DFT results

wet-etch step in which HF and H3O⁺ in water jointly break the Si-O bond of the SiO2 cluster model Si(OSiH3)3-OH, 3 further explicit waters, etchant at 1 mol/L, its parts already together, associative path by PBE0-D3(BJ)/SMD//B3LYP-D4 (remark: this method missed its lab check) -> Gibbs free energy barrier at 25 °C (largest rise from the reactants or any preceding minimum) 77.3 kJ mol⁻¹, log₁₀(k_TST/s⁻¹) per bond (25 °C, [preassociated etchant] = 1 M) -0.8
the gas-phase ligand exchange Ru(C2H5)Cp(CO)2 + SiH2Cl2 → RuHCp(CO)2 + SiHCl2CH2CH3 by PW6B95-D3(BJ)//ωB97X-D3(BJ) (remark: not checked against measurements; part of the path wasn't followed, so the barrier may be higher) -> enthalpy barrier at 298 K with respect to the free reactants on the singlet potential energy surface 162.6 kJ mol⁻¹
InGaZnO4 in a low-density amorphous state at 5.24 g/cm³, Zn atom (bonded to 4 O at 1.88 to 1.99 Å), defect-free, quenched sample 1 by r2SCAN with semicore states (remark: such values missed their lab check; a learned potential made the glass) -> C_Q(⁶⁷Zn) -21.9 MHz
the reaction HCOOH* → HCO* + OH* on Ru(0001) precovered with 1.9 (Cp) per nm², 1.59 nm² cell by optB88-vdW//rev-vdW-DF2 (remark: the same calculation in rev-vdW-DF2 missed its lab check on clean surfaces' barriers; a reactant or product has no intact minimum) -> forward barrier Ea,fwd, referenced to the adsorbed reactant 0.05 eV
reaction CH3O* → CH3* + O* on Si-terminated ZrSi2(021) (axes c < a < b) by RPBE//rev-vdW-DF2 -> forward barrier Ea,fwd, referenced to the adsorbed reactant 1.59 eV
[Ga(C3H2O4)(H2O)4]⁺(aq) + C3H2O4²⁻(aq) ⇌ [Ga(C3H2O4)2(H2O)2]⁻(aq) + 2 H2O, ligand, in any protonation state: malonate by LC-ωPBE-D3(BJ)/SMD//B3LYP-D4 with no outer waters (remark: the same calculation in ωB97M-V/SMD missed its lab check; the method's mean absolute error on like measurements is 8.8 log units) -> log K for binding at 25 °C 20.7
clean (110) surface of molybdenum, surface Mo atom (bonded to 10 Mo, and to 2 Cl of the adsorbate; 0.1 Å above the adsorbate-free surface's top heavy atom) beside reacted SiCl2 (split into Si (on Mo) and 2 × Cl (on Mo)), coverage 0.89 per nm² by RPBE ΔSCF on r2SCAN+rVV10 geometries (remark: its lab check passed, but had no case like this; other products may be lower) -> Mo 3d5/2 binding energy (referenced to the Fermi level, calibrated to one measured line) 227.80 eV, Mo 3d5/2 core-level shift with respect to the substrate line -0.09 eV
clean (111) surface of iridium, P atom (in PH2; bonded to 2 H, and to 2 Ir of the surface) of reacted PH3 (split into PH2 (on Ir) and H (on Ir)), coverage 0.98 per nm² by PBEsol ΔSCF on r2SCAN+rVV10 geometries (remark: not checked against measurements; other products may be lower) -> XPS chemical shift of P 2p3/2 vs. P bonded to 3 H in PH3(g) (adsorbate-free surface work function added) -1.44 eV
vacancy-compensated Mg-doped Pca2₁ Hf0.5Zr0.5O2, Mg on 3.12% of cation sites and vacancies on 1.56% of O sites, (111) film at -2% biaxial strain, one quasi-random Zr16Hf15MgO63 cell, single domain, axis 1 the long one and 3 along the polarization as counted from fluorite by GGA-PBEsol (remark: not checked against measurements) -> out-of-plane d33,f of a substrate-clamped film -3.19 pm/V
Al/Ni-terminated NiAl(110) with C in a subsurface interstitial position, 1.4 C atoms/nm², most stable site 2.15 to 4.3 Å deep by r2SCAN+rVV10 on rescaled rev-vdW-DF2 geometries (remark: the same calculation in rev-vdW-DF2 missed its lab check on pure metals; a whole plane shifted sideways, so it may depend on the slab's size) -> absorption energy (C referenced to gas-phase CH4 − 2 H2, negative = exothermic) 4.16 eV, energy relative to adsorbed C 1.98 eV
amorphous InZnO_x (In/Zn = 5/1), O atom (bonded to 4 In at 2.05 to 2.40 Å), defect-free, quenched sample 2 by HSE06 on r2SCAN geometries (remark: such values missed their lab check; a learned potential made the glass) -> nuclear quadrupole coupling constant C_Q of ¹⁷O -2.64 MHz
isolated neutral Cl–Hf diatomic system, lowest electronic state found, spin-unrestricted by scalar-relativistic CCSD(T) (remark: unlike r2SCAN's) -> number of spin-up minus spin-down electrons with the atoms 1.2 Å apart 1
clean (100) surface of TiN, reaction [C6H13S]* + Ru(tmm)(CO)3 → [C6H13S]Ru(tmm)(CO)2* + CO (Ru(tmm)(CO)3 = tricarbonyl(trimethylenemethane)ruthenium) at a full inhibitor layer of hexanethiol (bound by HexSH → C6H13S* + ½ H2; 5.6 per nm²), less one molecule per cell,, 1.78 nm² cell, gas at 10 Pa by transition-state theory on optB88-vdW//r2SCAN+rVV10 (remark: not checked against measurements; a higher saddle may lie on the way; an unconfirmed saddle; other bonds change too; with estimated vibrations) -> log10 of the back-reaction rate constant in s⁻¹ at 250 °C 6.8, log10 γ (γ = reaction probability per collision) at 250 °C -29.1
amorphous InZnO_x (In/Zn = 1/1), O atom (bonded to 2 In and 1 Zn; to 2 In and 2 Zn without the defect; 3.33 Å from the defect) at an O vacancy (charge +2; the missing O was bonded to 1 In and 3 Zn; nearest metals Zn at 2.3 Å, Zn at 2.3 Å, Zn at 2.5 Å, In at 2.5 Å and Zn at 3.0 Å) by LAK on r2SCAN geometries (remark: such values missed their lab check; a learned potential made the glass) -> nuclear quadrupole coupling constant C_Q of ¹⁷O 2.97 MHz
ferroelectric o-phase (Pca21) Hf0.5Zr0.5O2 (001) layer between two grounded W (110) contacts, 8 cation planes thick, ordered alloy, bcc W strained to fit the film, abrupt single-domain model, polarization counted from cubic fluorite, with La in place of all the outermost cations and 1/2 O removed for each outermost cation at its top interface by PBEsol on r2SCAN+rVV10 geometries (remark: not checked against measurements) -> difference in average electron barrier height of the two interfaces (polarization up minus down) -0.51 eV, ΔE (Pup state minus P_down state) -0.28 J/m²
cubic Rh (Fm-3m), Cl_i defect, most stable site, Cl next to 6 Rh by r²SCAN -> smallest ħω of the three localized Cl modes in a rigid host lattice 50 meV, Cl vibrational energy ħω (middle of three modes, frozen host lattice) 50 meV, vibrational quantum hν of Cl in a rigid host (stiffest of three modes) 50 meV